We ran DFT-r2SCAN on trilithium niobate [Pmn2₁] and found that its density-of-states mass of conduction electrons is 7.9 m0, its effective density of states at the conduction band edge at 300 K is 5.6e+20 cm⁻³, its energy separation between the two lowest conduction bands is 0.00 eV, its valence-band hole effective mass is 6.4 m0, its hole DOS mass m_dh is 13 m0 and its effective DOS N_v (T = 300 K) is 1.2e+21 cm⁻³.

When Cs₆CdCl₈ [Fm-3m] is calculated with r2SCAN+rVV10, the density-of-states mass of conduction electrons is 0.55 m0, the effective density of states at the conduction band edge at 300 K is 1e+19 cm⁻³, the energy separation between the two lowest conduction bands is 1.53 eV, the valence-band hole effective mass is 38 m0, the hole DOS mass m_dh is 29 m0 and the effective DOS N_v (T = 300 K) is 3.8e+21 cm⁻³.

When Rb₂Pb₄O₇ [P-1] is calculated with DFT-r2SCAN, the density-of-states mass of conduction electrons is 0.95 m0, the effective density of states at the conduction band edge at 300 K is 2.3e+19 cm⁻³, the energy separation between the two lowest conduction bands is 1.07 eV, the valence-band hole effective mass is 1.8 m0, the hole DOS mass m_dh is 2.3 m0 and the effective DOS N_v (T = 300 K) is 8.7e+19 cm⁻³.

We ran DFT-r2SCAN on Dy₂Hf₂Mo₇O₂₈ [C2/c] and found that its density-of-states mass of conduction electrons is 7.2 m0, its effective density of states at the conduction band edge at 300 K is 4.8e+20 cm⁻³, its energy separation between the two lowest conduction bands is 0.00 eV, its valence-band hole effective mass is 15 m0, its hole DOS mass m_dh is 9.6 m0 and its effective DOS N_v (T = 300 K) is 7.4e+20 cm⁻³.